DFT results

We ran DFT-PBE on the (001) face of Pt$_4$Ir (I4/m, no. 87) (3.9 Å film) and found that its surface formation energy is 1.97 J/m2.

We ran r²SCAN+rVV10 on the (11$\bar{2}$0) face of NiCo$_2$Si$_6$ (P$\bar{3}$m1, no. 164) (5.6 Å film) and found that its surface formation energy is 2.08 J/m2.

When the (11$\bar{2}$0) face of Ca$_2$PI (R$\bar{3}$m, no. 166) (4.3 Å film) is calculated with DFT-PBE, the surface formation energy is 0.56 J/m2.

We ran PET-OMAD-S (machine-learned potential) on the (11$\bar{2}$0) face of delta-WN (7.1 Å film) and found that its surface formation energy is 1.93 J/m2.